CsHF (space group C2/m) by vdW-DF3-opt1 → cell volume per atom 21.6 A^3/atom
SrLaAg2Bi2 (space group P-3m1) by HSE06 → cell volume per atom 29.5 A^3/atom